Calculated properties

palladium copper germanide Pd4Cu5Ge (space group P4/m) by r2SCAN → formation energy per atom -0.20 eV per atom
FeCu47Sn16 intermetallic (space group Cm) by r2SCAN (remark: the magnetic order is undecided) → site magnetic moment (max.) 2.81 μB, J_s 0.00 T, unsigned degree of spin polarisation at E_F 0.00 %, ferromagnetic stabilization energy relative to the lowest competing magnetic order -2 meV per magnetic atom
lanthanum aluminum chromium oxide La2AlCrO6 (space group P2_1/c) by r2SCAN → average volume per atom 11.3 Å³ per atom
cristobalite-like GeSe2 (space group I-42d), interstitial C by r²SCAN+rVV10, against HSE06's band edges → position of the defect's donor level below E_CBM 1.95 eV, acceptor energy level E_A measured from the top of the valence band 1.83 eV, deepest defect transition level, from the nearer of the VBM and CBM 0.54 eV
Y3Fe2Si3 (space group Cmcm) by r2SCAN → site magnetic moment (max.) 2.36 μB, J_s 0.00 T, unsigned degree of spin polarisation at E_F 0.00 %, ferromagnetic stabilization energy relative to the lowest competing magnetic order -53 meV per magnetic atom
Sr12Co6Si11O39(CO3) (space group P1) by r²SCAN+U → elastic shear modulus 40 GPa, Young modulus 105 GPa
TaRhGa intermetallic (space group P-62m), (30-32) surface plane by r2SCAN → WF 4.47 eV
RuNb7Si8O32 (space group I-42m) by PBEsol → net spin moment 0.02 μB/atom
Cu2ZnSiSeS3 (space group P1) by r²SCAN+rVV10 → average volume per atom 18.4 Å³ per atom
strontium niobium oxide SrNb2O4 (space group Pbcm), (0 0 1) surface plane, against: GaN by HSE06, as a correction to r²SCAN → E_vac − E_VBM (HSE06) 3.40 eV, depth of the HSE06 conduction band minimum below the vacuum level 1.54 eV
calcium zirconium nitride CaZrN2 (space group R-3m) by the study of doping limits (r²SCAN, against HSE06's band edges) → n-type doping limit below the conduction band minimum -1.07 eV, p-type doping limit above the VBM 0.55 eV, higher of the two doping limits, each measured into the gap from its band edge 0.55 eV
CsCl-type iron monosilicide, (1 1 0) surface plane by r2SCAN → r²SCAN adsorption energy of H -0.19 eV, r²SCAN adsorption energy of N -0.12 eV, r²SCAN adsorption energy difference ΔE_H* − ΔE_N* -0.08 eV
Cu3Sn intermetallic (space group Pmmn) by optB88-vdW → calculated density 8.71 g cm⁻³, DOS at E_F 0.27 per eV per atom; vs measured: density 8.9 g/cm³ (orthorhombic Cu3Ti type)
barium gallium oxide Ba3Ga4O9 (space group P-1) by HSE06 → minimum vertical separation between the two lowest conduction bands near the CBM (HSE06, up to 5 eV) 1.65 eV
defect chalcopyrite zinc selenogallate by HSE06 → N_v*K* for holes (HSE06) 1.5, HSE06 hole effective mass along the lightest direction 0.79 m_0, largest eigenvalue of the HSE06 hole effective mass tensor 0.80 m_0, minimum vertical separation between the two highest valence bands near the VBM (HSE06) 0.02 eV, assured hole Fermi surface complexity factor (HSE06) 1.5, assured hole density-of-states effective mass (HSE06) 1.03 m_0
mercury sulfide HgS2 (space group Pbca) by HSE06 → net spin moment 0.00 μB/atom
Mo2Co intermetallic (space group I4/mcm), (2 1 1) surface plane by r2SCAN → r²SCAN adsorption energy of O -2.17 eV, r²SCAN adsorption energy of C 0.45 eV, r²SCAN adsorption energy difference ΔE_C* − ΔE_O* 2.62 eV
WMo intermetallic (space group Fd-3m), dilute Mg impurity by r2SCAN → enthalpy of solution of Mg 1.07 eV, enthalpy of solution of Mg at saturation 1.07 eV, volume change per Mg solute atom 0.5 Å^3
Lu3Os2Ga9 intermetallic (space group Immm), (0 0 1) surface plane by r2SCAN → WF 3.83 eV
yttrium scandium nitride YSc2N3 (space group P-3m1) by HSE06 (on a learned potential's structures, which DFT didn't relax again where its forces were small, with any size correction from that potential's own relaxations, and in HSE06's lattice) (remark: here with no correction for the supercell's size) → HSE06 migration barrier of interstitial Cu along the lowest-energy path 0.708 eV
Sr2Sc2Ge2O (space group I4/mmm) by r2SCAN → calculated density 4.48 g cm⁻³, formation energy with respect to competing phases -78 meV/atom, cohesive energy E_c 4.77 eV per atom, DOS at E_F 0.05 per eV per atom
MgHfO3 (magnesium hafnate) (space group R-3) by G0W0 with spin-orbit coupling → calculated energy gap 7.59 eV
Cd4TeSe3 (space group Pmm2), substitutional silver on the cadmium site (Ag_Cd) by the study of a defect (r²SCAN+rVV10, against HSE06's band edges, with one trapped carrier's self-interaction removed) → formation energy of the defect with the Fermi level at mid-gap, under growth conditions that favour it 0.68 eV
hafnium niobium boride HfNbB4 (space group Immm) by r2SCAN → average volume per atom 9.5 Å³ per atom